Compound; Symmetry; Theory; Remark; Mean density of states in a window of roughly ±0.2 eV centred on EF [states/eV per atom]
As2GaN3; P3m1; DFT (LDA); doubtful: it relaxed to a cell whose proportions differ from the given one's by over 8%; 0.096
MoN (molybdenum mononitride); P63/mmc; rMS-RPBEl; -; 0.361